Computed values

amorphous InGaZnO4, Ga atom (bonded to 4 O; 2.70 Å from the defect) at interstitial H (charge -1; as a hydroxyl; nearest metals Zn at 2.5 Å, Zn at 2.5 Å, Ga at 2.7 Å, In at 2.9 Å and Ga at 3.0 Å) by r2SCAN (remark: such values missed their lab check; a learned potential made the glass; it may ionize in a larger cell; metals trap two of the electrons, and in HSE06 such forms are almost never as stable as charge +1) -> ⁷¹Ga C_Q 10.4 MHz, asymmetry parameter η of the electric field gradient tensor 0.56